crystal  symmetry  case  method  remark  result
TaPd2Zn  P4/mmm, tetragonal  (110) surface plane, 4.0-Å-thick slab  hybrid DFT (HSE06)  doubtful: the k-mesh, or the interpolation on it, may be too coarse  work function φ 4.3 eV
Rb2CaMgSb2  P-4m2, tetragonal  neutral Sb vacancy (V(Sb)), supercell of 24 atoms  DFT (r2SCAN)  doubtful  total spin magnetic moment of the cell 0.333 μB; largest single-site spin moment (m_max) 0.048 μB